Crystal, Symmetry, Case, Method, Result
BiSbSeTe2, P2/m, -0.75% [010] uniaxial strain, rVV10, elastic strain energy 0.310 meV per atom; uniaxial stress (tension positive) -0.407 GPa
AgCNS, R3m, +1.5% [1-100] uniaxial strain, DFT-r2SCAN, elastic strain energy 0.126 meV per atom; uniaxial stress (tension positive) 0.122 GPa
ottemannite tin sesquisulfide, Pnma, "biaxially strained by -1.5% in the (001) plane, cell otherwise fixed", r2SCAN+rVV10, elastic strain energy 3.324 meV per atom; mean in-plane normal stress in the tension-positive convention -1.563 GPa
indium aluminum arsenide InAl3As4, P-43m, +1.6% [001] uniaxial strain, DFT-r2SCAN, elastic strain energy 1.416 meV per atom; uniaxial stress (tension positive) 1.203 GPa
Ti-Au-In compound TiAuIn, F-43m, ε_biax = +1% in the (001) plane, WC, elastic strain energy 1.800 meV per atom; mean in-plane normal stress in the tension-positive convention 1.395 GPa
calcium tin selenide CaSn2Se3, Immm, shear strain of +0.75% between the [001] and [010] directions, DFT (LDA), elastic strain energy 0.088 meV per atom; shearing stress 0.145 GPa
magnesium scandium oxide MgSc3O, Pm-3m, shear strain of +1.5% between the [110] and [001] directions, SevenNet-l3i5 (machine-learned potential), elastic strain energy 0.560 meV per atom; shearing stress 0.663 GPa
Te2O3F2, P-1, ε_biax = -1% in the (001) plane, r2SCAN+D3(BJ), elastic strain energy 0.694 meV per atom; mean in-plane normal stress in the tension-positive convention -0.791 GPa
lithia, P42/mnm, ε_biax = +1% in the (001) plane, WC, elastic strain energy 0.732 meV per atom; mean in-plane normal stress in the tension-positive convention 1.280 GPa
RhSn2, I4/mcm, "+2% biaxial strain in the (001) plane, other dimensions held", MACE-MPA-0 (machine-learned potential), elastic strain energy 13.00 meV per atom; mean in-plane normal stress in the tension-positive convention 4.863 GPa
ScZnAlO4, R3m, +2.4% uniaxial strain along [0001], DFT-PBEsol, elastic strain energy 4.088 meV per atom; uniaxial stress (tension positive) 5.375 GPa
cesium yttrium thallium selenide CsY2TlSe4, P-6m2, -1% [0001] uniaxial strain, MS-B86bl, elastic strain energy 0.599 meV per atom; uniaxial stress (tension positive) -0.567 GPa